Calculations on trigonal Mo3TiS6Te2 [P3m1, trigonal] with LDA yield a density of states within about 0.4 eV of the Fermi level of 0.194 states/eV per atom. With PBEsol+DMFT, we obtain for orthorhombic VZrB4 [Immm, orthorhombic] a largest lasting moment of a d shell in the paramagnet of 0.278 μB, a largest instantaneous moment of a d shell of 1.810 μB and a mass enhancement of the quasiparticles of 1.240. With PET-OMat-S (machine-learned potential), we obtain for cubic InIrTiCa [F-43m, cubic] a longitudinal speed of sound in a polycrystal of 4.030 km/s, a transverse speed of sound in a polycrystal of 1.680 km/s and an elastic Debye temperature of 213.7 K. Calculations on tetragonal AuCuBa2O4 [P4/mmm, tetragonal] (ε_biax = -3% in the (100) plane) with r²SCAN yield a theoretical band gap of 0.00 eV. With rev-vdW-DF2, we obtain for CdI2-type hafnium(IV) sulfide a volume of 21.9 Å³ per atom. With r²SCAN, we obtain for tetragonal TiSiC2 [P-4m2, tetragonal] (under 4.5 GPa) a change in volume of -2.218 %. Calculations on trigonal Al3CoRu2 [P-3m1, trigonal] with LDA yield a volume of 12.3 Å³ per atom. With r²SCAN, we obtain for tetragonal SnZnMn [P4/nmm, tetragonal] (remark: not the ground state) a density of 7.230 g/cm³, a mean distance to the nearest neighbour of 2.699 Å, a lattice constant a of 4.169 Å, a lattice constant c of 6.316 Å and a mean distance from the Sn site to its 9 nearest neighbours of 2.868 Å. Calculations on tetragonal Ga2CS [P-4m2, tetragonal] with GGA-PBEsol yield a shear modulus (Hill average) of 66.23 GPa, a Young's modulus (Hill average) of 166.2 GPa, an elastic constant C11 of 235.1 GPa, an elastic constant C12 of 27.14 GPa and an elastic constant C13 of 76.59 GPa. With r²SCAN, we obtain for tetragonal NiPtMo2 [P4/mmm, tetragonal] a formation energy of -0.13 eV per atom. Calculations on monoclinic Tl3KF4 [Pm, monoclinic] with AM05 (remark: doubtful) yield a hole mass (harmonic mean over directions) of 1.115 m_e. Calculations on GaAlBAs3 [P3m1] (-1.5% biaxial strain in the (0001) plane) with LC-ωPBE yield a theoretical band gap of 5.74 eV. With PET-OMat-S (machine-learned potential), we obtain for monoclinic AgSbTe [C2/c, monoclinic] a lowest optical phonon at the zone centre (negative if imaginary) of 29.38 cm⁻¹, a mean lattice thermal conductivity at 300 K of 0.734 W/(m K) and a mean lattice thermal conductivity at 300 K with a single isotope of each element of 0.736 W/(m K). With GGA-PBEsol, we obtain for tetragonal TaCs2SCl5 [I4mm, tetragonal] a hole mass (harmonic mean over directions) of 1.941 m_e, a shear modulus (Hill average) of 5.86 GPa, a Young's modulus (Hill average) of 15.00 GPa, an elastic constant C11 of 22.63 GPa and an elastic constant C12 of 5.66 GPa. With r²SCAN, we obtain for monoclinic SnCaSr2Te4 [P2/m, monoclinic] a lowest optical phonon at the zone centre (negative if imaginary) of 44.20 cm⁻¹, a mean lattice thermal conductivity at 300 K of 2.218 W/(m K) and a mean lattice thermal conductivity at 300 K with a single isotope of each element of 2.241 W/(m K). With GGA-PBEsol, we obtain for trigonal Mo2Ta2CN [P-3m1, trigonal] a lowest optical phonon at the zone centre (negative if imaginary) of 68.82 cm⁻¹.